First-principles data

oxygen vacancy (V_O) close to the interface between amorphous HfO2 and amorphous InGa3Zn2O8, 2.0 Å into the amorphous HfO2 from interface 1, total charge +2, reaction: H in the O vacancy + H on a nearby anion → the vacancy + H2 | HSE06 (remark: one path at one site in one model; not checked against measurements) | forward energy barrier 0.84 eV | backward barrier 0.61 eV | energy of reaction (final minus initial state) 0.23 eV
NiAs-type CuSn (space group P63/mmc) | r²SCAN + Boltzmann transport with electron-phonon scattering (remark: this method missed its lab check on Hall coefficients for a constant mean free path) | low-field ordinary Hall constant at 295 K for a field applied along the a direction (positive if hole-like) -0.251 ×10⁻¹⁰ m³/C | R_H (ordinary, B → 0, B ∥ c, T = 295 K, negative if electron-like) -0.794 ×10⁻¹⁰ m³/C | directionally averaged low-field Hall coefficient R_0 at T = 295 K -0.432 ×10⁻¹⁰ m³/C | Hall mobility μ_H limited by electron-phonon scattering (T = 295 K, from orientationally averaged quantities) 7.4 cm2/V·s
α-aluminium oxide (space group R-3c), H_i, μ_tot(q = +1) = 0 μB, μ_tot(q = 0) = 1 μB | HISS (remark: one charge is never the lowest (negative U); other motions may carry the capture; one vibration describes it poorly; from an extrapolated curve; such barriers missed their lab check, and real ones can be far lower) | nonradiative hole capture barrier in the Marcus approximation, charge state 0 before capture 0.25 eV
ligand-transfer intermediate in the gas-phase reaction RhCl(CO)2 + Al(C2H5)3 → Rh(C2H5)(CO)2 + Al(C2H5)2Cl, singlet state, old and new bonds both present | r²SCAN-D4//ωB97X-D3(BJ) (remark: not checked against measurements) | enthalpy change from the free reactants at 298 K -179.5 kJ/mol
monoclinic gallia (space group C2/m), β-Ga2O3-type structure, b < c < a, β = 104°, equibiaxial tensile strain in the (010) plane, relaxed along the plane normal | r2SCAN (remark: past the first instability in r2SCAN) | effective elastic constant of the slowest sound wave at a biaxial strain of 8% -28.3 GPa
*MoOCl4 → *MoCl4 + *O on Mo5Si3(110) (Si-terminated) | RPBE//rev-vdW-DF2 (remark: it probably has a faster way to split; further bonds break past the saddle) | transition-state energy relative to the adsorbed reactant 0.31 eV | saddle-point energy with respect to the gaseous reactant -1.22 eV
Si substituting for Sc at the coincidence interface of Al3Sc(111) with N-terminated TiN(111), one solute atom per 0.87 nm², matched at 1:4 surface cells, rotated by 0°, TiN strained by -3.4% and -3.4% | r2SCAN (remark: not checked against measurements; an idealized interface, with no sites tried inside the TiN; the conductor would break within itself first) | ΔE_FS of a substitutional solute, bulk Al3Sc site to Al3Sc fracture surface (negative if bound) -0.98 eV
beta-Si3N4 (space group P63/m), Ge migration by the interstitial mechanism, path: the lowest for long-range travel along one line, charge 0 | PBEsol (remark: not checked against measurements) | migration barrier E_m 0.07 eV | ΔV_m (> 0 if the migration barrier rises under compression) -0.4 Å3 | biaxial strain sensitivity of the activation energy for migration, (001) plane, tension positive -12 meV/% | slope of the hopping barrier versus tensile strain for uniaxial loading along [100] -3 meV/%
tetragonal barium titanium oxide (space group P4mm), Si_i | HSE06 (remark: the perfect host is probably unstable at 0 K; a further charge may be stable; a lower state may be missing; this method missed its lab check) | maximum stable charge state 4 e | minimum stable charge q_min 0.00 e
Co solute at the bcc W Σ7 (321)[-111] STGB, segregant areal density 1.06 nm^-2 | RPBE (remark: the same calculation in r2SCAN missed its lab check) | E_seg at the most stable site (reference: most stable site in bulk W, negative = bound) -1.12 eV
amorphous In2O3 containing an H_i defect | r2SCAN (remark: a learned potential made the glass; not checked against measurements; the RPA puts such levels lower in energy; some of its traps are shallow in r2SCAN, and may ionise in a larger cell) | standard deviation over samples of the +1/-1 occupancy level, each charge at its most stable site 0.18 eV
Cp adsorbed on Al-terminated Al3Ta(110) | r²SCAN+rVV10//rev-vdW-DF2 (remark: the same calculation in rev-vdW-DF2 missed its lab check) | formation energy with CH4(g) and H2(g) as reference states 5.67 eV